Simulation summary

H-transfer step from adsorbed CCHCHCHC(C)CHC to the Ru(10-11) surface, CCHCHCHC(C)CHC* → CCHC(C)CHCCHC* + H* by rev-vdW-DF2 (remark: this method missed its lab check) -> transition-state energy relative to the adsorbed reactant 0.83 eV